{"formula": "Zr3B4C", "sg": "P63/mmc", "xc": "r2SCAN", "formation energy [eV/atom]": -1.0}
{"formula": "TaNCl", "sg": "No. 166", "xc": "r2SCAN+rVV10", "formation energy [eV/atom]": -1.4}
{"formula": "Nb5W", "sg": "No. 10", "xc": "r2SCAN", "formation energy [eV/atom]": 0.0}
{"formula": "In3Pb4", "sg": "R-3m", "xc": "LDA", "formation energy [eV/atom]": 0.0}